First-principles data

Calculations on BaSi2 (I41/amd) with DFT (r2SCAN) yield an a of 4.675 Å, a cell parameter along the c axis of 14.17 Å, a mass per unit volume of 4.150 g/cm3 and an avg. NN distance rNN of 2.665 Å. Measurements on BaSi2 (orthorhombic BaSi2 type, Pnma) find a density of 3.54 g/cm³.
With DFT-PBEsol, we obtain for LaInO (P4/nmm) an a of 4.036 Å, a cell parameter along the c axis of 8.473 Å, a mass per unit volume of 6.491 g/cm3, an avg. NN distance rNN of 2.615 Å and an average distance from La to its 4 nearest neighbors of 2.346 Å.
Calculations on RbAsCl4 (C2) with DFT-PBEsol yield an a of 10.07 Å, a b-axis lattice constant of 5.348 Å, a cell parameter along the c axis of 7.776 Å, a mass per unit volume of 2.622 g/cm3, an avg. NN distance rNN of 2.487 Å and an average Cl nearest-neighbor distance of 2.339 Å.
Calculations on SrMg2O3 (Immm) with DFT (r2SCAN) yield an a of 3.359 Å, a b-axis lattice constant of 4.133 Å, a cell parameter along the c axis of 10.54 Å, a mass per unit volume of 4.182 g/cm3 and an avg. NN distance rNN of 2.120 Å.
With DFT (r2SCAN), we obtain for MgCd4S3Te2 (I-4m2) an a of 4.364 Å, a cell parameter along the c axis of 30.15 Å, a mass per unit volume of 4.773 g/cm3 and an avg. NN distance rNN of 2.628 Å.
Calculations on Ti3C2Si (P63/mmc) with DFT (r2SCAN) yield an a of 3.066 Å, a cell parameter along the c axis of 17.70 Å, a mass per unit volume of 4.511 g/cm3 and an avg. NN distance rNN of 2.205 Å. In experiments on Ti3C2Si (P63/mmc), a = 3.066, c = 17.63 Å (powder X-ray diffraction) and the density is 4.53 g/cm³ (theoretical (full) density).
With r²SCAN+rVV10, we obtain for InCl (indium(I) chloride) (Cmcm) an a of 4.186 Å, a b-axis lattice constant of 12.12 Å, a cell parameter along the c axis of 4.440 Å, a mass per unit volume of 4.432 g/cm3 and an avg. NN distance rNN of 2.817 Å. In experiments on it, the density is 4.18 g/cm³ (red, 298 K).
Calculations on Zr2FeIn (P4/mmm) with DFT-PBEsol yield an a of 3.143 Å, a cell parameter along the c axis of 7.520 Å, a mass per unit volume of 7.893 g/cm3 and an avg. NN distance rNN of 2.816 Å.